Calculations on P on Si's site next to a vacancy of Si in ZrSiO4 [I41/amd] (charge 0, spin 1/2, about Cs symmetry, nucleus: Si with 4 O at 1.62 to 1.64 Å, 4.32 Å from the atom with the most spin, mean of 2 alike) with r2SCAN on HSE06 geometries (remark: the isotropic part lacks core polarization) yield an A_iso(²⁹Si) of 0.74 MHz and an anisotropic part b of the silicon-29 hyperfine interaction (where A∥ = a + 2b) of -0.13 MHz.
With RPBE at r2SCAN's lattice, we obtain for the Si_Al–H_i complex in theta-Al2O3 (charge state 0, C1 symmetry) a Si–H bond length at the defect of 1.504 Å.
With r2SCAN ΔSCF on r2SCAN+rVV10 geometries, we obtain for an N atom (in C8H24N4Ta; bonded to 2 C and Ta; one of 2 alike) of reacted Ta(NMe2)5 (split into C8H24N4Ta (on Ni and Si) and C2H6N (on Ni and Si)) on clean (010) face of orthorhombic NiSi (Pnma, shortest axis b) (surface coverage 0.44 nm⁻²) (remark: its lab check passed, but had no case like this; the thin slab distorts; the surface is metastable, as it has a lower form; other products may be lower; a charge-transfer final state, so the main line may lie higher) a BE(N 1s) relative to the Fermi edge with single-line experimental calibration of 398.53 eV.
Calculations on the gas-phase reaction Al(C2H5)2(OH) + H2O → Al(C2H5)(OH)2 + C2H6 with CCSD(T)//ωB97X-D3(BJ) (remark: the same calculation in ωB97M-V missed its lab check on activation energies) yield a H(TS) − H(separated reactants) at 298 K on the singlet (S = 0) surface of -8.9 kJ mol⁻¹.
With r2SCAN on r2SCAN+rVV10 geometries, we obtain for a C atom (bonded to 2 H, C and Ga, and to Zr of the surface) of intact adsorbed GaEt3 on bare monoclinic ZrO2(-111) (coverage 0.75 per nm²) a ground-state partial charge on C from Bader analysis of -0.35 e, a Q_Bader of C (final state, incl. core-hole charge) of -1.18 e and an adsorbate's uptake of Bader electrons in response to core ionisation (overstates the charge transfer) of 0.16.
With HSE06 on r2SCAN geometries, we obtain for an O atom (bonded to 2 Ga and 1 Zn; 3.97 Å from the defect) at interstitial H (charge -1; as a hydroxyl; nearest metals Zn at 2.7 Å, Ga at 2.7 Å, Ga at 2.9 Å, In at 2.9 Å and Ga at 3.2 Å) in amorphous indium gallium zinc oxide with an atomic ratio of In:Ga:Zn = 1:3:2 (remark: such values missed their lab check; a learned potential made the glass; metals trap two of the electrons, and in HSE06 such forms are almost never as stable as charge +1) a ¹⁷O quadrupole coupling C_Q (eQV_zz/h) of 4.81 MHz.
Calculations on an Sb atom occupying an Mo site in amorphous Mo2C (average over sites) with RPBE on r2SCAN geometries (remark: not checked against measurements; a learned potential made the glass) yield a substitution energy relative to bulk Sb and bulk Mo of 1.55 eV.
Calculations on a Zn atom (bonded to 4 O at 1.94 to 2.05 Å) (the lower in coupling of 2 such) in amorphous In-Zn mixed oxide with a molar In-to-Zn ratio of 1:3 (defect-free quenched configuration #5) with r²SCAN (remark: such values missed their lab check; a learned potential made the glass) yield a ⁶⁷Zn quadrupole coupling C_Q (eQV_zz/h) of 13.8 MHz and a quadrupole asymmetry parameter η of 0.34.
Calculations on an In atom (bonded to 6 O; 3.51 Å from the defect) at an O vacancy holding two H (charge 0; as two H on metals; the missing O was bonded to 1 In, 2 Ga and 1 Zn; nearest metals Ga at 2.0 Å, Ga at 2.2 Å, In at 2.3 Å, Zn at 2.8 Å and Ga at 3.4 Å) in amorphous indium gallium zinc oxide with an atomic ratio of In:Ga:Zn = 2:3:1 with r²SCAN (remark: such values missed their lab check, which had only other elements; a learned potential made the glass) yield a QCC C_Q for In-115 of -267 MHz and a quadrupole asymmetry parameter η of 0.42.
Calculations on a Ga atom (neighbours O at 1.82, 1.85 and 1.86 Å; H at 1.63 Å; nearest metal Ga at 3.10 Å; 1.63 Å from the defect) at an O vacancy holding two H (charge 0; as two H on metals; the missing O was bonded to 2 In and 2 Ga; nearest metals Ga at 2.0 Å, Ga at 2.0 Å, In at 2.6 Å, In at 2.6 Å and Ga at 3.5 Å) in amorphous In-Ga mixed oxide with a molar In-to-Ga ratio of 2:1 with LAK ΔSCF on r2SCAN geometries (remark: not checked against measurements; a learned potential made the glass) yield an EB(Ga 2p) − ⟨EB(Ga 2p, defect-free film)⟩ of 0.37 eV.
With LAK on r2SCAN geometries, we obtain for an O atom (bonded to 1 In and 3 Zn; 3.48 Å from the defect) at an O vacancy with one H 3.3 Å away (charge -1; as H on metal; the missing O was bonded to 3 In and 1 Zn; the metals nearest to the vacant site are In at 1.7 Å, In at 2.1 Å, In at 2.5 Å, In at 2.7 Å and Zn at 3.7 Å) in amorphous In-Ga-Zn oxide (In:Ga:Zn = 3:1:2) (remark: such values missed their lab check; a learned potential made the glass; it may ionize in a larger cell; metals trap two of the electrons, and in HSE06 such forms are almost never as stable as charge +1) a ¹⁷O quadrupole coupling C_Q (eQV_zz/h) of 2.37 MHz.
Calculations on the reaction SiH3N(CH3)2* → N(CH3)2* + SiH3* on Co/Si-terminated CoSi(100) precovered with 3.2 Me-amd per nm² (1.56 nm² cell, Me-amd: N,N'-dimethylacetamidinate) with r2SCAN+rVV10//rev-vdW-DF2 (remark: the same calculation in rev-vdW-DF2 missed its lab check on clean surfaces' barriers; the layer has a lower arrangement that the search missed; the energy of spin polarization is rev-vdW-DF2's; only an estimate, as no saddle converged; the slab's lower magnetic state isn't used; the clean surface's cell may differ in width) yield a coverage-induced shift of the transition-state energy from its clean-surface value, both relative to the gas phase of 2.45 eV.